Q: What does r2SCAN+rVV10 give for a single Fe adatom on α-cristobalite SiO2(101) with 4.9 single silanols per nm² (unreacted with the surface) (remark: this method missed its lab check)?
A: The binding energy against the free atom (positive if bound) is 0.81 eV.

Task: estimate the PBEsol result for a single Sb adatom on hydroxylated monoclinic HfO2(-111), with 2.3 terminal OH and 2.3 bridging OH per nm² (unreacted with the surface) (remark: the same calculation in r2SCAN+rVV10 missed its lab check).
Answer: binding energy against the free atom (positive if bound) 0.90 eV

Task: estimate the PBEsol result for a single iron adatom on the hydrogen-terminated (111) surface of silicon (one hydrogen atom per top-layer atom) (surface reaction allowed) (remark: the same calculation in r2SCAN+rVV10 missed its lab check; an atom lies within the surface; it reacts with the surface, and a lower structure may well be missing).
Answer: binding energy against the free atom (positive if bound) 4.35 eV

Task: estimate the HSE06+D3(BJ)//r2SCAN+rVV10 result for a single In adatom on 4H-SiC(0001), with one H on each top Si atom (unreacted with the surface) (remark: the same calculation in r2SCAN+rVV10 missed its lab check).
Answer: binding energy against the free atom (positive if bound) 0.56 eV

Q: What does r2SCAN+rVV10 give for a single Nb atom adsorbed on Cu(100) (without surface reaction) (remark: this method missed its lab check)?
A: The binding energy against the free atom (positive if bound) is 3.72 eV.